First-principles data

r2SCAN gives K3Sc2V3O12 in C2/c a ρ_calc of 2.96 g/cm^3, a signed distance to the hull of all other phases (positive above) of 9 meV/atom and an E_coh per atom of 5.80 eV atom⁻¹.
r2SCAN gives TaMo2N in P4/nmm a ρ_calc of 12.21 g/cm^3, a signed distance to the hull of all other phases (positive above) of 24 meV/atom, an E_coh per atom of 6.66 eV atom⁻¹ and a N(E_F) of 0.26 per eV per atom.
r2SCAN predicts that BaNiSn3 in I4mm has a ρ_calc of 7.16 g/cm^3, a signed distance to the hull of all other phases (positive above) of 10 meV/atom, an E_coh per atom of 3.79 eV atom⁻¹ and a N(E_F) of 0.38 per eV per atom.
r2SCAN predicts that PtCdSi in Pnma has a ρ_calc of 10.01 g/cm^3, a signed distance to the hull of all other phases (positive above) of 108 meV/atom, an E_coh per atom of 4.17 eV atom⁻¹ and a N(E_F) of 0.39 per eV per atom.